{"compound": "Cl₆InVZn", "space_group": "#5", "method": "r2SCAN+U+rVV10", "saturation magnetic polarisation Js [T]": 0.10}